Computed values

We ran HSE06 on Ge on Zr's site next to interstitial O in monoclinic ZrO2 [P21/c] (charge +1, spin 1/2, about C1 symmetry, nucleus: O with 3 Zr at 2.05 to 2.15 Å, 2.98 Å from the atom with the most spin) and found that its PAW-sphere p spin population of the atom is 0.028 electrons.
We ran HSE06 on Al-site Ge paired with Al-site Mg in sapphire (aluminum(III) oxide) (charge -1, spin 1/2, about C3 symmetry, nucleus: O with 2 Al at 1.83 to 1.84 Å, 1 Ge at 2.02 Å and 1 Mg at 2.11 Å, 2.02 Å from the atom with the most spin, mean of 3 alike) (remark: this charge is never the stable one) and found that its PAW-sphere p spin population of the atom is 0.045 electrons.